Within DFT (r2SCAN), ordered TiGe$_{0.25}$Si$_{1.75}$ (I2$_{1}$2$_{1}$2$_{1}$) is found to have an average linear thermal expansivity at T = 300 K of 9.8 10⁻⁶/K, a mean coefficient of linear thermal expansion from 300 to 1000 K of 10.9 10⁻⁶/K, a fully quasi-harmonic thermal expansion coefficient at 300 K of 10.3 10⁻⁶/K, an electronic component α$_{e}$ of the coefficient of thermal expansion of 0.1 10⁻⁶/K, a mean Gruneisen coefficient γ(300 K) of 1.61 and a thermal pressure coefficient γ$_{V}$ at 300 K of 4.1 MPa/K. CrNb$_{3}$P$_{6}$O$_{24}$ (R3) was studied in r2SCAN+U and HSE06, where its total (electronic + ionic) dielectric constant equals 10.4. Within DFT (r2SCAN), ZnCaAsF (P4/nmm) is found to have a root-mean-square displacement of Ca along one axis at 0 K of 0.053 Å, a root-mean-square displacement of Zn along one axis at 0 K of 0.048 Å, a root-mean-square displacement of As along one axis at 0 K of 0.042 Å and a root-mean-square displacement of F along one axis at 0 K of 0.062 Å. Within r2SCAN+rVV10 and r2SCAN, Be$_{4}$CdTe$_{5}$ (I-4m2) is found to have an effective e$_{33}$ along the optimum direction of 0.10 C/m², a piezoelectric coefficient d$_{33}$ maximized over crystal orientation of 1.3 pC/N, a maximum piezoelectric strain constant in shear of 3.1 pC/N, a hydrostatic d coefficient magnitude of 0.0 pC/N, a maximum longitudinal piezoelectric voltage coefficient g$_{33}$* of 15.8 mV m/N and a maximum k_t² of 0.1 %. Within r2SCAN+rVV10 and HSE06, CuCs$_{2}$Cl$_{4}$ (Pnma) is found to have a total (electronic + ionic) dielectric constant of 6.2. alpha-TiO (at 300 K) was studied in r2SCAN+U, where its lattice thermal conductivity along the a axis equals 23 W/(m K), its b-direction phonon thermal conductivity k$_{ph}$ equals 22 W/(m K) and its c-axis phonon thermal conductivity k$_{ph}$ equals 19 W/(m K). Experiment gives TiO (cubic NaCl type, Fm-3m) a thermal conductivity of 11 W/(m K). Within DFT (r2SCAN), NaLi2LaP2 (P-3m1) (at 600 K) is found to have a lattice thermal conductivity along the a axis of 1.7 W/(m K), a b-direction phonon thermal conductivity k$_{ph}$ of 1.7 W/(m K) and a c-axis phonon thermal conductivity k$_{ph}$ of 0.94 W/(m K). Within r2SCAN+U, WFeNdNaO$_{6}$ (P2$_{1}$) (remark: 4f levels left out) is found to have an E$_{hull}$ of 0.0 meV/atom, a crystal density of 6.89 g/cm^3 and a net magnetic moment excluding 4f moments of 0.00 μB per formula unit. Mn$_{3}$Zn$_{2}$O$_{8}$ (P6$_{3}$mc) was studied in r2SCAN+U and HSE06 (remark: signs depend on the cell's orientation), where its piezoelectric constant e$_{15}$ equals 0.01 C/m², its piezoelectric constant e$_{31}$ equals 0.26 C/m² and its piezoelectric constant e$_{33}$ equals 0.14 C/m². Within DFT (r2SCAN), ScMgCu$_{3}$Se$_{4}$ (P-43m) (at 300 K) is found to have a median phonon MFP for thermal transport of 61 nm, a median speed of heat-carrying phonons of 2.0 km/s and a median heat-carrier lifetime of 24 ps. Within HSE06 + SOC, TiGeTe$_{6}$ (C2/m) is found to have a σ/τ (undoped, 300 K) of 0.00029 ×10¹⁸ per Ω m s, a σ/τ (undoped, 600 K) of 0.098 ×10¹⁸ per Ω m s and a σ/τ (undoped, 900 K) of 0.82 ×10¹⁸ per Ω m s. GaPdAgO$_{4}$ (Imma) was studied in DFT (r2SCAN), where its effective longitudinal optical phonon frequency equals 51 meV. Within DFT (r2SCAN), SnPb$_{7}$Te$_{8}$ (Fm-3m) is found to have an RMS displacement per Cartesian direction of Sn atoms at 0 K of 5.0 pm, an RMS displacement per Cartesian direction of Sn atoms at 300 K of 14.9 pm, an RMS displacement per Cartesian direction of Te atoms at 0 K of 4.2 pm, an RMS displacement per Cartesian direction of Te atoms at 300 K of 11.1 pm, an RMS displacement per Cartesian direction of Pb atoms at 0 K of 4.2 pm and an RMS displacement per Cartesian direction of Pb atoms at 300 K of 13.5 pm. ordered CdSe$_{0.2}$S$_{0.8}$ (R3m) was studied in r2SCAN+rVV10 (remark: without LO-TO splitting), where its maximum zone-center phonon frequency (no LO-TO splitting) equals 299 cm-1. Within r2SCAN+U and HSE06, HfCr$_{2}$Sr$_{3}$O$_{9}$ (C2) is found to have a frequency of the strongest IR mode of 212 cm-1, an intensity of the strongest infrared line of 2882 km/mol, a total integrated IR intensity of 24768 km/mol and a highest polar LO phonon frequency of 850 cm-1. Within DFT (r2SCAN), RhYBa$_{3}$O$_{6}$ (R-3c) (at 600 K) is found to have a median phonon MFP for thermal transport of 14 nm, a median speed of heat-carrying phonons of 2.7 km/s and a median heat-carrier lifetime of 5.0 ps. ordered MgSe$_{0.5}$S$_{0.5}$ (I-42d) (at 300 K) was studied in DFT (r2SCAN), where its median phonon MFP for thermal transport equals 100 nm, its median speed of heat-carrying phonons equals 2.8 km/s and its median heat-carrier lifetime equals 36 ps. Within DFT (r2SCAN), MgBaPF (P4/nmm) is found to have a phonon free energy at 50 K of 37 meV/atom, a phonon free energy at 100 K of 34 meV/atom, a phonon free energy at 200 K of 18 meV/atom, a phonon free energy at 298 K of -8 meV/atom, a phonon free energy at 600 K of -130 meV/atom and a phonon free energy at 1000 K of -351 meV/atom. Au$_{3}$Gd$_{3}$Sb$_{4}$ (I-43d) was studied in r2SCAN+rVV10, where its calculated band-gap energy equals 0.74 eV. Within DFT (r2SCAN), Zn$_{2}$La$_{2}$SbAsO$_{2}$ (P4mm) is found to have an average on-site force constant of La of 162 N/m, an average on-site force constant of Zn of 69 N/m, an average on-site force constant of Sb of 110 N/m, an average on-site force constant of As of 97 N/m and an average on-site force constant of O of 124 N/m. Electrons in K2NaInAs2 (Ibam) was studied in HSE06 + SOC, where its S at carrier concentration 1e+18 cm⁻³ and T = 300 K equals -252 uV/K, its S at carrier concentration 1e+19 cm⁻³ and T = 300 K equals -93 uV/K and its S at carrier concentration 1e+20 cm⁻³ and T = 300 K equals -28 uV/K. Within r2SCAN+rVV10, TiLiK$_{2}$As$_{2}$ (Ibam) (at 600 K) is found to have a lattice thermal conductivity along the a axis of 1.7 W/(m K), a b-direction phonon thermal conductivity k$_{ph}$ of 0.88 W/(m K) and a c-axis phonon thermal conductivity k$_{ph}$ of 2.3 W/(m K). Within r2SCAN + SOC, holes in chalcopyrite MgSiN$_{2}$ is found to have a S at carrier concentration 1e+18 cm⁻³ and T = 600 K of 817 uV/K, a S at carrier concentration 1e+19 cm⁻³ and T = 600 K of 619 uV/K, a S at carrier concentration 1e+20 cm⁻³ and T = 600 K of 422 uV/K and a S at carrier concentration 1e+21 cm⁻³ and T = 600 K of 234 uV/K. Within r2SCAN and HSE06, Gd2W3O12 (Pbcn) is found to have a high-frequency dielectric constant ε$_{∞}$ of 2.59, a phonon contribution to the static permittivity of 3.74, a refractive index of 1.61, a birefringence of 0.019, a below-gap reflectance of 0.054 and an optical polarizability of 30.7 Å³ per formula unit. ZrHf$_{2}$Ca$_{3}$N$_{6}$ (C2/m) was studied in DFT (r2SCAN), where its Fröhlich coupling constant α for holes equals 1.04, its polaron binding energy for holes equals 75 meV, its h⁺ polaron eff. mass equals 0.61 m_0 and its effective longitudinal optical phonon frequency equals 71 meV. Nb$_{2}$ZrZnO$_{8}$ (P2) (at 600 K) was studied in DFT (r2SCAN), where its a-axis κ$_{ph}$ within one 100 nm crystallite equals 2.0 W/(m K), its phonon thermal conductivity in the b direction inside one 100 nm grain equals 1.4 W/(m K) and its intragranular κ$_{lat}$ along the c axis (grain size 100 nm) equals 2.5 W/(m K). Holes in Cu2O (Pn-3m) was studied in HSE06 + SOC, where its highest power factor normalised by the relaxation time at 300 K equals 12 ×10¹⁰ W/(m K² s), its highest power factor normalised by the relaxation time at 600 K equals 37 ×10¹⁰ W/(m K² s) and its highest power factor normalised by the relaxation time at 900 K equals 59 ×10¹⁰ W/(m K² s). ZrPtGe (F-43m) (at 300 K) was studied in DFT (r2SCAN), where its lattice thermal conductivity κ$_{L}$ equals 14 W/(m K), its isotope-pure lattice thermal conductivity (LTC) equals 15 W/(m K), its lattice contribution to the thermal conductivity with 100 nm grains equals 7.5 W/(m K), its lattice thermal diffusivity (D$_{lat}$) equals 7.1 mm²/s, its isochoric volumetric heat capacity equals 2.00 MJ/(m³ K) and its heat-capacity-weighted anharmonic phonon linewidth as a percentage of frequency equals 0.46. Within r2SCAN+rVV10, CrBiSe$_{3}$ (P2$_{1}$/m) (at 300 K) is found to have a wavenumber below which modes carry 50% of the heat in a polycrystal with 100 nm grains of 40 cm-1 and a wavenumber below which modes carry 90% of the heat in a polycrystal with 100 nm grains of 108 cm-1. Within r2SCAN+rVV10, ordered Hg$_{0.5}$Zn$_{0.5}$Te (R3m) is found to have an average on-site force constant of Hg of 74 N/m, an average on-site force constant of Zn of 75 N/m and an average on-site force constant of Te of 112 N/m. V$_{2}$SbP$_{3}$O$_{12}$ (C2/c) was studied in r2SCAN+U and HSE06 (remark: has imaginary modes), where its high-frequency dielectric constant ε$_{∞}$ equals 3.47, its refractive index equals 1.86, its birefringence equals 0.114, its below-gap reflectance equals 0.091, its optical polarizability equals 25.0 Å³ per formula unit and its highest polar LO phonon frequency equals 1289 cm-1. Within DFT (r2SCAN), Ni$_{2}$BaGe (Pmmn) is found to have a plasma energy ħω_p of 3.5 eV, an rms Fermi velocity √⟨v_F²⟩ of 0.48 ×10⁶ m/s, a total DOS at the Fermi level (both spins) of 0.42 per eV per atom, an electron-phonon coupling strength of 0.22, an electron-phonon coupling parameter for transport of 0.21 and a λ$_{tr}$-weighted median phonon energy of 14 meV.